Calculations on La2Co4AlGe3 [P-4m2] with r2SCAN meta-GGA yield a size of the Al NMR quadrupolar coupling C$_Q$ of 7.46 MHz and a highest-frequency Al NQR line of 2.24 MHz.
Calculations on C$_{20}$H$_{28}$Cl$_2$CoN$_8$O$_{12}$ [P$\bar{1}$] with r2SCAN+rVV10 yield a size of the Cl NMR quadrupolar coupling C$_Q$ of 1.29 MHz and a highest-frequency Cl NQR line of 0.716 MHz.